Computed values

With r²SCAN with semicore states, we obtain for an In atom (bonded to 6 O at 2.09 to 2.33 Å) in low-density amorphous InGaZnO4 (5.24 g/cm³) (sample 6, generated by quenching, no defect introduced) (remark: such values missed their lab check, which had only other elements; a learned potential made the glass) a quadrupole coupling C_Q of ¹¹⁵In of -205 MHz.